Calculated properties

Cl⁺ fragment ion production via e⁻ + IrCl(OH) → Ir(OH) + Cl⁺ + 2e⁻ in the gas phase was studied in CCSD(T)//ωB97X-D3(BJ) (remark: not checked against measurements), where its 0 K thermochemical limit for the reaction equals 16.87 eV. The reaction O-MoCl4* + Si2H6 → O-MoHCl3* + SiH2(SiH3)Cl (ligand swap with a co-reactant; following O-H* + MoCl5 → O-MoCl4* + HCl; the grafted Mo is bonded to one O of the surface) on α-cristobalite SiO2(101) with 4.9 single Si-OH groups per nm² (periodic surface cell, 1.63 nm²) was studied in HSE06-D3(BJ)//r2SCAN+rVV10 with a CCSD(T) cluster correction (remark: not checked against measurements), where its ΔE_ads before reaction (negative if bound) equals -0.39 eV, its reaction energy from separated reactants to separated products equals -0.05 eV, its E(adsorbed products) − E(separated reactants), before desorption equals -0.74 eV and its desorption energy of the gas-phase product equals 0.69 eV. Within transition-state theory on r2SCAN+rVV10, the reaction PH3(g) → PH2* + H* (dissociative adsorption; PH2 goes to the Si atom and H to the C atom) at an atom of a step's edge and a top atom bonded to it (bare Si and bare C) on stepped (000-1) surface of 4H-SiC (bilayer step height), all other surface sites capped by H (periodic surface cell, 2.62 nm²) (remark: this method missed its lab check on barriers) is found to have a log10(rate/s⁻¹) per free site from the gas at 1 Torr, 1100 °C of 3.5, a log10(rate/s⁻¹) per free site from the gas at 1 Torr, 1350 °C of 3.5, a log10(rate/s⁻¹) per free site from the gas at 1 Torr, 1600 °C of 3.5, a base-10 logarithm of the rate constant (s⁻¹) at 1100 °C, with the adsorbed state as the initial state of 11.3, a base-10 logarithm of the rate constant (s⁻¹) at 1350 °C, with the adsorbed state as the initial state of 11.6 and a base-10 logarithm of the rate constant (s⁻¹) at 1600 °C, with the adsorbed state as the initial state of 11.9. Within LAK on r2SCAN geometries, an O atom (bonded to 2 In and 1 Zn; 3.09 Å from the defect) at an O vacancy (charge 0; the missing O was bonded to 1 In and 3 Zn; nearest metals Zn at 1.5 Å, Zn at 1.6 Å, In at 2.0 Å, Zn at 3.1 Å and Ga at 3.6 Å) in amorphous oxide with a metal composition of In:Ga:Zn = 2:1:2 (remark: such values missed their lab check; a learned potential made the glass) is found to have a ¹⁷O QCC (C_Q) of 4.79 MHz. Within transition-state theory on r2SCAN-D4//PBE0-D3(BJ), the gas-phase reaction SiH3Me + H2O → SiH3(OH) + CH4 (remark: not checked against measurements; the barrier from the reactants' complex may be much higher) is found to have a log10 of the pseudo-first-order rate constant in s⁻¹ at 100 Pa of co-reactant and 200 °C of -16.1, a log10 of the pseudo-first-order rate constant in s⁻¹ at 100 Pa of co-reactant and 300 °C of -12.8 and a log10 of the pseudo-first-order rate constant in s⁻¹ at 100 Pa of co-reactant and 400 °C of -10.4. The reaction Si-O + H2O → Si-OH + H-O of one molecule with one Si-O bond in BPSG dielectric containing three boron and two phosphorus atoms per 14 silicon atoms (represented by Si28B6P4O75) (post-reaction structure for a 1.64 Å scissile bond chosen as representative, where the attacked silicon had 4 O ligands and the leaving oxygen bound 2 Si at 128° to the bond) was studied in r2SCAN+rVV10 (remark: the glass is a bond-switching model), where its Si···O separation of the attacked centre and the leaving atom equals 3.81 Å, its distance from the molecule-derived O to the attacked Si site equals 1.60 Å, its O–H distance (O from the molecule, H the transferred atom) equals 3.33 Å and its interatomic distance between the departing O and the migrating H equals 0.97 Å. the gas-phase reaction Pt(CO)3(PF3) → Pt(CO)2(PF3) + CO was studied in PBE0-D3(BJ), where its length of the Pt-C bond to the dissociating ligand before dissociation equals 1.949 Å, its total Wiberg-Mayer bond order to the dissociating ligand equals 0.67, its relaxed force constant (1/compliance constant) of the scissile bond equals 224 N/m, its Bader fragment charge of the leaving ligand before dissociation equals -0.08 e and its ΔE_elec for dissociation into unrelaxed fragments equals 166 kJ/mol. Hf0.5Zr0.5O2:Ge (6.25 cat%) in the monoclinic P21/c phase (epitaxially strained to the (001) plane of the polar phase at +2% biaxial strain, in its own lowest-energy orientation, single Hf15Zr15Ge2O64 SQS) was studied in HSE06 on r2SCAN+rVV10 geometries (remark: not checked against measurements), where its energy of the highest filled state with respect to the polar Pca2_1 film's, with the anions as the alignment reference equals 0.05 eV and its conduction band minimum relative to that of the polar Pca21 film (aligned at the anions) equals -0.26 eV.